First-principles data

Within CHGNet 0.3.0 (machine-learned potential), Ti$_2$BC(100) surface (space group P2$_1$/m, no. 11) (13.1 Å thin film) is found to have a surface energy of 1.45 J/m2.
Within SevenNet-l3i5 (machine-learned potential), Hf2ZrSnO8 (space group I-42m) (remark: doubtful: the cell and its end members may not have kept one structure) is found to have an energy of mixing from HfZrO4 and HfSnO4 in the P-4m2 structure of -8.848 meV/atom.